{"formula": "MoBr6", "sg": "P-31m", "case": "at 4.5 GPa", "xc": "DFT (LDA)", "V/N [Å3/atom]": 23}
{"formula": "RbICl2", "sg": "No. 194", "xc": "PET-OMat-S (machine-learned potential)", "V/N [Å3/atom]": 49}
{"formula": "As4Se3", "sg": "No. 166", "case": "P = 3 GPa", "xc": "r2SCAN+D3(BJ)", "V/N [Å3/atom]": 21}
{"formula": "Hf2InN", "sg": "No. 194", "case": "+1% biaxial strain parallel to (11-20)", "xc": "DFT (r2SCAN)", "V/N [Å3/atom]": 17}